Computed values

Crystal & Space group & Case & Theory & Remark & Energy relative to the most stable terrace site [eV] \\
\hline
Ir & Fm-3m & F atom adsorption on the (111) surface, step-bound F* with 1 Ir of the edge row in its first shell, 1 F* per 8.1 Å of close-packed B step (triangular microfacet), unreconstructed vicinal (332), 12.5 Å terraces & PBEsol & not checked against measurements & -0.56 \\
N1 Ti1 & Fm-3m & F atom adsorption on the (100) surface, unreconstructed vicinal (501) surface, steps along [010], terrace width 10.5 Å, one F per 8.4 Å of step length, F at a step site, bound to 1 step-edge and 1 step-foot Ti atoms & PBEsol & not checked against measurements & -0.88 \\
Rh & Fm-3m & H atom adsorption on the (111) surface, H in an hcp site at the close-packed B-type step (triangular microfacet) of unreconstructed vicinal (332), coordinated to 1 step-edge Rh and 2 terrace Rh, terrace width 12.3 Å, one H per 8.0 Å of step & r²SCAN+rVV10 on rescaled PBEsol geometries & not checked against measurements; run without spin, though the metal is nearly magnetic & 0.09 \\